DFT results

Within transition-state theory on optB88-vdW//r2SCAN+rVV10, the reaction Hf(NMe2)4 → HfC8H24N4(H)* (in which the surface's O-H bond parts, with what it took from the surface in brackets; Hf(NMe2)4 = tetrakis(dimethylamido)hafnium) at a full inhibitor layer of benzenethiol (bound by PhSH + OH* → C6H5S* + H2O; 4.2 per nm²), less one molecule per cell, on amorphous HfO$_2$ surface with an OH density of 6.7 nm⁻² (surface cell area 1.19 nm², p = 10 Pa) (remark: not checked against measurements; an unconfirmed saddle; one patch of a glass that a learned potential made; with estimated vibrations) is found to have a log10 of the rate constant of the reaction from the adsorbed state in s⁻¹ (250 °C) of 8.0.